{"formula": "tetragonal Hf3N3Ta2", "sg": "I4/mmm", "xc": "DFT (PBE)", "net moment [μB/atom]": 0.0}
{"formula": "monoclinic Mo2Nb2O11", "sg": "C2", "xc": "DFT (r2SCAN)", "density [g/cm³]": 3.90, "energy above competing phases [meV/atom]": 8, "cohesive energy [eV/atom]": 6.14}
{"formula": "hexagonal CaKP", "sg": "P-6m2", "xc": "HSEsol", "energy of formation [eV/atom]": -0.6}
{"formula": "orthorhombic IrSiU", "sg": "Pnma", "xc": "DFT (PBE)", "energy of formation [eV/atom]": -0.7}
{"formula": "orthorhombic titanium(III) oxyfluoride", "sg": "Pna2_1", "xc": "r2SCAN+U", "remark": "the magnetic order is undecided", "largest atomic moment [μB]": 0.71, "magnetisation [T]": 0.34, "lead of parallel spins over the best other order [meV per magnetic atom]": 0.0}
{"formula": "tetragonal Cd2Se4Sn", "sg": "I-4", "xc": "r2SCAN+rVV10", "volume [Å³/atom]": 28}
{"formula": "orthorhombic Co6Fe6Sc", "sg": "Immm", "xc": "DFT (r2SCAN)", "net moment [μB/atom]": 2.0}
{"formula": "Ra7SrO8", "sg": "P4/mmm", "xc": "r2SCAN+rVV10", "volume [Å³/atom]": 22}
{"formula": "Cs3K2V3F11", "sg": "C2/m", "xc": "r2SCAN+U", "volume [Å³/atom]": 18}
{"formula": "monoclinic Cl15Eu8F", "sg": "Pm", "xc": "hybrid DFT (HSE06)", "band gap by HSE06 [eV]": 3.34}
{"formula": "Rh2MnGa", "sg": "Fm-3m", "xc": "DFT (r2SCAN)", "density [g/cm³]": 10.04}
{"formula": "rhombohedral MnS3Sn", "sg": "R3c", "xc": "DFT (r2SCAN)", "volume [Å³/atom]": 21}
{"formula": "tetragonal AlLi5Si2", "sg": "P-4m2", "xc": "DFT (PBE)", "density [g/cm³]": 1.71, "cohesive energy [eV/atom]": 2.84}
{"formula": "Rb2CrO4", "sg": "P-3m1", "measured": "Rb2CrO4 (Pnma): formation enthalpy -338 kcal/mol (298 K)", "xc": "r2SCAN+U", "energy of formation [eV/atom]": -2.0}
{"formula": "monoclinic IrMoO4", "sg": "P2_1", "xc": "DFT (r2SCAN)", "volume [Å³/atom]": 11}
{"formula": "K2PdF4", "sg": "I4/mmm", "xc": "DFT (r2SCAN)", "net moment [μB/atom]": 0.0}
{"formula": "tetragonal BKN2Na2", "sg": "I4/mmm", "xc": "hybrid DFT (HSE06)", "calculated least direct gap [eV]": 3.49}
{"formula": "orthorhombic GePtRh", "sg": "Pnma", "xc": "DFT (r2SCAN)", "density [g/cm³]": 14.00, "cohesive energy [eV/atom]": 5.44, "states at Fermi level [per eV per atom]": 0.522}
{"formula": "LaCl3", "sg": "Pm-3m", "measured": "LaCl3 (P63/m): density 3.86 g/cm³ (single crystal), cohesive energy 4.84 eV per atom (heats of formation)", "xc": "DFT (PBE)", "density [g/cm³]": 4.47, "cohesive energy [eV/atom]": 4.10}
{"formula": "monoclinic LiMnTe2", "sg": "Pc", "xc": "DFT (r2SCAN)", "volume [Å³/atom]": 28}
{"formula": "tetragonal BaCo2Si2", "sg": "I4/mmm", "xc": "DFT (r2SCAN)", "net moment [μB/atom]": 0.0}
{"formula": "tetragonal lead bismuth oxyiodide", "sg": "P4/nmm", "xc": "hybrid DFT (HSE06)", "net moment [μB/atom]": 0.0}
{"formula": "orthorhombic Cs2MgMn4Sb4", "sg": "Amm2", "xc": "DFT (r2SCAN)", "energy of formation [eV/atom]": -0.4}
{"formula": "hexagonal LiNaTe", "sg": "P6_3mc", "xc": "hybrid DFT (HSE06)", "calculated band gap [eV]": 3.0}